- α-quartz SiO2(10-10) with 7.6 vicinal silanols per nm², etch step (*O)3Si(OH) + H2O(g) → (*O)2Si(OH)2 + *OH (H2O breaking the Si-O back bond, with a neighbouring group of the surface as the proton's relay), 1.31 nm² cell: HSE06-D3(BJ)//r2SCAN+rVV10 calculated gap of the thin slab with its surface states (before the step) 7.54 eV, highest occupied level of the slab (before the step, relative to vacuum) -9.41 eV, lowest unoccupied level of the slab (before the step, relative to vacuum) -1.87 eV, calculated gap of the thin slab with its surface states (with the products adsorbed) 7.36 eV
- amorphous Si3N4 with 4.3 F and 4.3 NH per nm², etch step (*N)2SiF2 + F2(g) → (*N)SiF3 + *NF (F2 breaking the Si-N back bond; once the site has reacted with 1 HF), at the Si that starts bonded to F at 1.58, F at 1.58, N at 1.72 and N at 1.74 Å, whose 1.74 Å bond breaks, 1.16 nm² cell: HSE06-D3(BJ)//r2SCAN+rVV10 (remark: its edge-sharing tetrahedra may be unusually reactive; one patch of a glass that a learned potential made; one site of one small amorphous model; the surface is metastable, as it has a lower form) calculated gap of the thin slab with its surface states (after the step, with any gaseous product gone) 4.95 eV, highest occupied level of the slab (after the step, with any gaseous product gone, relative to vacuum) -7.22 eV, lowest unoccupied level of the slab (after the step, with any gaseous product gone, relative to vacuum) -2.27 eV
- F/Si(110) at a coverage of one F on every top-layer Si atom, etch step (*Si)SiF3 + H2O(g) → *SiH + SiF3(OH)(g) (H2O breaking the last Si-Si back bond; once the site has reacted with 2 F2), 1.25 nm² cell: HSE06-D3(BJ)//r2SCAN+rVV10 (remark: its k-points omit Γ, so the gap may be too wide) calculated gap of the thin slab with its surface states (before the step) 2.46 eV, highest occupied level of the slab (before the step, relative to vacuum) -7.44 eV, lowest unoccupied level of the slab (before the step, relative to vacuum) -4.97 eV, calculated gap of the thin slab with its surface states (at the transition state) 2.31 eV
- Ge(100)-(2×1), with one OH and one H on each dimer, and every OH on the same side of the row, etch step (*Ge)2(*GeH)Ge(OH) + H2O(g) + H2O(g) → (*Ge)2Ge(OH)2 + *GeH2 + H2O(g) (H2O breaking the Ge-Ge dimer bond, with a second H2O as the proton's relay), at the Ge that starts bonded to O at 1.80, Ge at 2.44, Ge at 2.45 and Ge at 2.51 Å, whose 2.51 Å bond breaks, 1.28 nm² cell: HSE06-D3(BJ)//r2SCAN+rVV10 (remark: its k-points omit Γ, so the gap may be too wide) calculated gap of the thin slab with its surface states (before the step) 1.76 eV, highest occupied level of the slab (before the step, relative to vacuum) -5.31 eV, lowest unoccupied level of the slab (before the step, relative to vacuum) -3.55 eV, calculated gap of the thin slab with its surface states (after the step, with any gaseous product gone) 1.83 eV, highest occupied level of the slab (after the step, with any gaseous product gone, relative to vacuum) -5.25 eV, lowest unoccupied level of the slab (after the step, with any gaseous product gone, relative to vacuum) -3.42 eV